Computed values

r2SCAN+U fit to orders, Monte Carlo gives Fe3VO6 (space group R-3) (transition: Curie) a Curie temperature from exchange parameters fitted to energies of magnetic configurations of 720 K.
DFT (r2SCAN) gives monoclinic Cu$_{3}$Fe$_{2}$AlO$_{6}$ (copper iron aluminum oxide) (space group C2/m) a calculated energy gap of 0.57 eV.
r2SCAN+D4 gives triclinic As3 I1 S5 Se1 (space group P-1) a volumetric mass density of 3.45 g cm⁻³ and an energy relative to the most stable decomposition products of 96 meV per atom.
r2SCAN+rVV10 predicts that orthorhombic Ba$_{2}$SrSnN (barium strontium tin nitride) (space group Imma) (remark: the magnetic order is undecided) has a largest atomic magnetic moment of 0.30 Bohr magnetons, a spontaneous magnetization of 0.06 T, a modulus of the electron spin polarization P(E$_{F}$) of 72 % and an energy gain of the FM state over the most stable alternative spin configuration of 0.5 meV per magnetic atom.
r2SCAN+U gives CoMn2ReO6 (space group P-1) an enthalpy of formation of -1.77 eV/atom.
DFT (r2SCAN) gives triclinic As1 Hf2 K1 Se3 (space group P-1) a volumetric mass density of 5.71 g cm⁻³, an energy relative to the most stable decomposition products of -74 meV per atom and a cohesive energy of 4.87 eV/atom.
rev-vdW-DF2 gives ZrNBr (space group Pmmn) a net magnetic moment μ of 0.00 Bohr magnetons per atom.
DFT-PBE predicts that rhombohedral Tm$_{3}$Sc$_{3}$S$_{8}$ (thulium scandium sulfide) (space group R-3m) has a volumetric mass density of 5.05 g cm⁻³, an energy relative to the most stable decomposition products of 98 meV per atom and a Fermi-level density of states of 0.23 per eV per atom.
DFT (r2SCAN) predicts that NbNi2Zn (space group Fm-3m) has a volume of 12.9 Å³ per atom.
DFT-PBE gives monoclinic K2 O5 Si1 Ti1 (space group C2/m) (compare: mixture) a PBE-optimized volume of 18.85 Å³ per atom and an energy of formation calculated with the PBE functional of -2.596 eV/atom.
DFT-PBE gives cubic VPt$_{3}$ intermetallic (space group Pm-3m) a volumetric mass density of 17.55 g cm⁻³, an energy relative to the most stable decomposition products of 21 meV per atom, a cohesive energy of 5.94 eV/atom and a Fermi-level density of states of 1.15 per eV per atom.
DFT-PBE predicts that orthorhombic BaSb (barium antimonide) (space group Pnma) has a net magnetic moment μ of 0.00 Bohr magnetons per atom.
PBE+U gives rhombohedral NiMnAc$_{2}$O$_{6}$ (nickel manganese actinium oxide) (space group R-3) a net magnetic moment μ of 0.50 Bohr magnetons per atom.
HSEsol predicts that K2LiScAs2 (space group Ibam) has an enthalpy of formation of -0.94 eV/atom.
DD-RSH-CAM with spin-orbit coupling predicts that trigonal Rb$_{3}$KNa$_{2}$P$_{2}$ (rubidium potassium sodium phosphide) (space group P3m1) has a calculated energy gap of 1.28 eV.
DFT (r2SCAN) predicts that cubic La$_{3}$Ru$_{4}$Sn$_{4}$ intermetallic (space group I-43m) has a shear modulus G of 33 GPa and a Young modulus of 89 GPa.